DFT results

Q: What does r2SCAN+rVV10 give for the (110) surface of α-PbO2-type (Pbcn) TiO2 (water chemical potential of -1.0 eV referenced to the isolated H2O molecule at 0 K, most stable termination found) (remark: this method missed its lab check)?
A: The specific surface energy is 0.86 J m-2.

Q: What does r2SCAN+rVV10 give for the (11-20) surface of hexagonal (P-3m1) La2O3 (water chemical potential of -1.0 eV referenced to the isolated H2O molecule at 0 K, most stable termination found) (remark: this method missed its lab check)?
A: The specific surface energy is 0.75 J m-2.

Q: What does r2SCAN+rVV10 give for the (201) surface of antipolar orthorhombic (Pbca) Hf0.5Zr0.5O2 (long axis a, with water at a chemical potential of -1.0 eV from a free molecule's energy at 0 K, lowest termination found) (remark: this method missed its lab check)?
A: The specific surface energy is 1.23 J m-2.